Computed values

a-Ge16Sb18P15Te51 (at.%)
functional: r²SCAN
remark: a learned potential made the glass
static relative permittivity: 38.5

amorphous Hf70La30 oxynitride with 31% N
functional: r2SCAN with HSE06's shift
remark: a learned potential made the glass
theoretical Tauc gap: 3.70 eV
optical constant n at 633 nm: 2.290

a-Ta2O5–Al2O3–ZrO2 (84.8 mol% Ta2O5, 5.7 mol% Al2O3, 9.5 mol% ZrO2)
functional: r2SCAN with HSE06's shift
remark: a learned potential made the glass
theoretical Tauc gap: 4.69 eV
optical constant n at 633 nm: 2.080

amorphous Sb27Se40Te33
functional: r2SCAN+rVV10
remark: a learned potential made the glass
volumetric mass density: 5.482 g cm⁻³
E-modulus: 21.3 GPa
average nearest-neighbor bond length: 2.730 Å
E_form: -0.0674 eV atom⁻¹

a-Ga2O3–SnO2–ZnO (24.2 mol% Ga2O3, 48.4 mol% SnO2, 27.3 mol% ZnO)
functional: r2SCAN+rVV10
remark: a learned potential made the glass
volumetric mass density: 6.032 g cm⁻³
E-modulus: 125 GPa
mean cation coordination number: 5.18
average nearest-neighbor bond length: 2.002 Å
E_form: -1.83 eV atom⁻¹

amorphous Si33H28N28C11 at 2.465 g/cm³
functional: r²SCAN
remark: a learned potential made the glass
static relative permittivity: 7.63

a-SiO2–La2O3–MgO (69.9 mol% SiO2, 22.7 mol% La2O3, 7.4 mol% MgO)
functional: r2SCAN with HSE06's shift
remark: a learned potential made the glass
optical constant n at 633 nm: 1.741

amorphous Ge18As16Si15Te41.8Se9.2
functional: a learned potential
volumetric mass density: 4.635 g cm⁻³
number density: 31.05 atoms/nm³
average coordination number Z: 2.845

a-Ge30Te53Se17 (at.%)
functional: r2SCAN with HSE06's shift
remark: a learned potential made the glass; this method failed a lab check: Tauc gap, between like materials
theoretical Tauc gap: 0.729 eV

a-HfO2–Ta2O5–Al2O3–Sc2O3 (46.2 mol% HfO2, 22.3 mol% Ta2O5, 19.2 mol% Al2O3, 12.3 mol% Sc2O3)
functional: r2SCAN with HSE06's shift
remark: a learned potential made the glass
theoretical Tauc gap: 4.97 eV
optical constant n at 633 nm: 2.022

a-La2O3–ZrO2–Y2O3 (42.7 mol% La2O3, 38.7 mol% ZrO2, 18.5 mol% Y2O3)
functional: r2SCAN with HSE06's shift
remark: a learned potential made the glass
theoretical Tauc gap: 5.16 eV
optical constant n at 633 nm: 2.097

a-Ga8Ge45Se28S19 (at.%)
functional: r2SCAN+rVV10
remark: a learned potential made the glass
volumetric mass density: 4.447 g cm⁻³
E-modulus: 39.3 GPa
average atomic coordination: 3.12
average nearest-neighbor bond length: 2.439 Å
E_form: -0.198 eV atom⁻¹

a-SiO2-HfO2-GeO2 (molar ratio 42:32:26)
functional: r2SCAN with HSE06's shift
remark: a learned potential made the glass
theoretical Tauc gap: 5.83 eV
optical constant n at 633 nm: 1.678

a-Ge14Sb11Te75 (at.%)
functional: r2SCAN with HSE06's shift
remark: a learned potential made the glass
optical constant n at 1550 nm: 4.811

amorphous Si46Ta31Hf23 oxide
functional: r2SCAN with HSE06's shift
remark: a learned potential made the glass
theoretical Tauc gap: 5.18 eV
optical constant n at 633 nm: 1.794

amorphous Si53Ca36Al11 oxynitride with 48% N
functional: r2SCAN+rVV10
remark: a learned potential made the glass
volumetric mass density: 2.952 g cm⁻³
E-modulus: 120 GPa
mean cation coordination number: 4.76
average nearest-neighbor bond length: 2.055 Å
E_form: -2.25 eV atom⁻¹